[LAK on r2SCAN geometries] non-crystalline InGaZnO4 formed by cooling at 270 kelvin per picosecond, In atom (bonded to 5 O; 3.55 Å from the defect) at an O vacancy (charge 0; the missing O was bonded to 2 In and 1 Ga; nearest metals Ga at 1.6 Å, In at 1.7 Å, In at 2.5 Å, In at 3.5 Å and In at 3.5 Å) (remark: such values missed their lab check, which had only other elements; a learned potential made the glass): indium-115 quadrupolar coupling C_Q = 170 MHz